r2SCAN, of the electrons alone, at long wavelengths predicts that SnICl [Pca2_1, no. 29] has a birefringence Δn of 0.155 and a refraction index of 2.377. DFT (r2SCAN) gives CaBa2F6 [Immm, no. 71] a magnetization M of 0.00 μB per atom. PBEsol, at 300 K with vibrations predicts that V3P [Pm-3n, no. 223] has an atomic volume at 300 K with phonon contributions (PBEsol) of 12.03 Å³/atom. DFT (PBEsol) predicts that Zr4RuCu [I422] has a magnetization M of 0.00 μB per atom. a switching path (energies and Berry phases in r2SCAN+rVV10) gives Ti3K5O6F5 [P2_1, no. 4] an intrinsic coercive electric field E_c of 4.7 MV/cm. DFT (PBEsol) gives CaHf3S6 [C2/m] an enthalpy of formation of -1.76 eV per atom. the Bethe-Salpeter equation (on r2SCAN's bands, from G0W0's gap) gives Be(OH)F [Pmn21] (gap: G0W0) a calculated first bright exciton energy (based on the G0W0 gap) of 9.16 eV. DFT (r2SCAN) gives pyrite-type SiN2 a calculated electronic band gap of 5.75 eV. DFT (r2SCAN) gives KSr2Cu2 [P-6m2] a magnetization M of 0.00 μB per atom. DFT (r2SCAN) predicts that SrC4O4 [C2/m, no. 12] has an average volume per atom of 14.2 Å³/atom. r2SCAN+rVV10 predicts that SnCs2GeI6 [Cm, no. 8] has an average volume per atom of 44.6 Å³/atom. DFT (r2SCAN) gives Al3Au2CuHf3 [P-62m, no. 189] a ρ of 11.36 g/cm^3, a signed distance to the hull of all other phases (positive above) of 10 meV/atom, an energy of cohesion of 5.09 eV per atom and an electronic density of states at the Fermi level N(E_F) of 0.33 per eV per atom. BEEF-vdW gives AlRh2Li [Fm-3m, no. 225] (compare: mixture) a formation energy calculated with the BEEF-vdW functional of -0.675 eV per atom, a BEEF-vdW ensemble standard deviation of the formation energy of 0.119 eV per atom, a spread in the energy relative to the mixture of competing phases of 27 meV/atom and a proportion of ensemble members predicting it to be more stable than the competing-phase mixture of 30 %. r2SCAN+rVV10 predicts that CaBaNCl [P2_1/m, no. 11] (no spin) has an enthalpy of formation of -1.73 eV per atom. hybrid DFT (HSE06) gives Na6MgCH4I8 [Pmm2, no. 25] a calculated lowest direct bandgap of 3.82 eV. r2SCAN, of the electrons alone, at long wavelengths predicts that Pb3TeSe2 [P-3m1, no. 164] has a birefringence Δn of 0.045 and a refraction index of 4.412.